Simulation summary

compound & case & functional & remark & (+2/0) charge transition level above the Ge VBM [eV] \\
\hline
missing O atom near the interface of a GeO$_2$ film on Ge(001) & 4.9 Å into the amorphous GeO2 from interface 2, at a site bonded to 2 Ge & HISS & one site in one model; not converged with the cell's size; the same calculation in HSE06 missed its lab check & 0.09 \\